Calculated properties

[HISS] Si dangling bond (backed by two Ge and one Si) with added SH near the interface of HfO2/SiO2 on Si0.75Ge0.25(001) strained to Si, 0.6 Å into the Si0.75Ge0.25 from interface 4, the lower (001) face of Si0.75Ge0.25 against SiO2 (remark: one site in one model; the site was built around H, so may be tight; a lower structure may be missing; not checked against measurements): SH binding energy (positive = bound) vs. the free radical, charge state 0 before and after = 2.20 eV, binding energy (positive if bound) relative to a free SH radical (Fermi level at the VBM of Si0.75Ge0.25) = 2.20 eV, binding energy (positive if bound) relative to a free SH radical (Fermi level at mid-gap of Si0.75Ge0.25) = 2.20 eV, binding energy (positive if bound) relative to a free SH radical (Fermi level at the CBM of Si0.75Ge0.25) = 1.84 eV
[HSE06] O vacancy–SH complex near the amorphous SiO2/amorphous InGaZnO4 interface (model 2), 1.2 Å into the amorphous InGaZnO4 from interface 1 (remark: one site in one model; the defect moves or rebonds away from this site; a nearby site is lower; a lower structure may be missing; the passivant doesn't stay bonded at the defect; includes a wider rearrangement of the stack; not checked against measurements): E_bind(SH) (relative to the isolated radical, Fermi energy at the VBM of amorphous InGaZnO4, positive if exothermic) = 0.97 eV, SH binding energy referenced to the isolated radical (Fermi level at the center of the amorphous InGaZnO4 bandgap, positive if favorable) = 2.29 eV, binding energy relative to an isolated SH radical (positive if bound) with the Fermi level at the conduction band minimum of amorphous InGaZnO4 = 3.60 eV
[r2SCAN] Si dangling bond (backed by three C) with added SH near the interface of SiO2 on the polar faces of 4H-SiC, 0.8 Å into the 4H-SiC from interface 1, the Si face, (0001), of 4H-SiC against SiO2 (remark: one site in one model; the site was built around H, so may be tight; a lower structure may be missing; the passivant also bonds to other atoms; not checked against measurements): SH binding energy (positive = bound) vs. the free radical, charge state 0 before and after = 1.81 eV, binding energy (positive if bound) relative to a free SH radical (Fermi level at the VBM of 4H-SiC) = 0.55 eV, binding energy (positive if bound) relative to a free SH radical (Fermi level at mid-gap of 4H-SiC) = 1.81 eV, binding energy (positive if bound) relative to a free SH radical (Fermi level at the CBM of 4H-SiC) = 1.81 eV
[HISS] O vacancy with added SH near the interface of amorphous Al2O3 on amorphous InGaZnO4, 0.6 Å into the amorphous Al2O3 from interface 1 (remark: one site in one model; a lower structure may be missing; the passivant doesn't stay bonded at the defect; includes a wider rearrangement of the stack; an unsure charge correction; not checked against measurements): E_bind(SH) (relative to the isolated radical, Fermi energy at the VBM of amorphous InGaZnO4, positive if exothermic) = 3.96 eV
[HISS] Si dangling bond (backed by three Si) with added SH near the interface of HfO2 on Si(001), 0.6 Å into the Si from interface 1, the upper (001) face of Si against HfO2 (remark: one site in one model; the site was built around H, so may be tight; a lower structure may be missing; not checked against measurements): SH binding energy (positive = bound) vs. the free radical, charge state 0 before and after = 2.19 eV, binding energy (positive if bound) relative to a free SH radical (Fermi level at mid-gap of Si) = 2.19 eV, binding energy (positive if bound) relative to a free SH radical (Fermi level at the CBM of Si) = 1.97 eV
[HISS] a Si dangling bond (backed by two O and one Si) with added SH near the interface of SiO2 on Si(110), 1.4 Å into the amorphous SiO2 from interface 1 (remark: one site in one model; the site was built around H, so may be tight; a lower structure may be missing; not checked against measurements): SH binding energy (positive = bound) vs. the free radical, charge state 0 before and after = 3.05 eV, binding energy (positive if bound) relative to a free SH radical (Fermi level at the VBM of Si) = 2.28 eV, binding energy (positive if bound) relative to a free SH radical (Fermi level at mid-gap of Si) = 2.98 eV, binding energy (positive if bound) relative to a free SH radical (Fermi level at the CBM of Si) = 3.05 eV
[HISS] Si dangling bond (backed by two Si and one O) with added SH near the interface of HfO2/SiO2 on Si(001), 0.6 Å into the Si from interface 1, the upper (001) face of Si against SiO2 (remark: one site in one model; the site was built around H, so may be tight; a lower structure may be missing; not checked against measurements): SH binding energy (positive = bound) vs. the free radical, charge state 0 before and after = 2.85 eV, binding energy (positive if bound) relative to a free SH radical (Fermi level at the VBM of Si) = 2.35 eV, binding energy (positive if bound) relative to a free SH radical (Fermi level at mid-gap of Si) = 2.85 eV, binding energy (positive if bound) relative to a free SH radical (Fermi level at the CBM of Si) = 2.85 eV
[r2SCAN] O vacancy with added SH near the interface of amorphous HfO2 on amorphous In2O3, 0.6 Å into the amorphous In2O3 from interface 1 (remark: one site in one model; a lower structure may be missing; the passivant doesn't stay bonded at the defect; not checked against measurements): SH binding energy (positive = bound) vs. the free radical, charge state +2 before and after = 1.28 eV, binding energy relative to an isolated SH radical (positive if bound) with the Fermi level at the conduction band minimum of amorphous In2O3 = 2.15 eV